Calculated properties

rev-vdW-DF2 gives one Mn atom in Al(111) (substitutional site, top surface layer) (remark: this method missed its lab check on pure metals) a substitution energy (Mn taken from a free Mn atom, Al returned to solid Al) of -3.88 eV and a segregation energy (from the like site 4.7 Å deep, negative if this site is favored) of 0.39 eV.